First-principles data

* Cl on O's site in amorphous InGaZnO4 of low density (5.24 g/cm³), at an O site originally bonded to Ga at 1.84 Å, Ga at 1.84 Å, Zn at 2.04 Å: HISS (remark: a learned potential made the glass; not checked against measurements; one site in one model) Fermi level, counted upwards from the conduction band minimum, at which the ion takes two electrons and parts into a neutral O vacancy and a distant ion (charge +1) -0.13 eV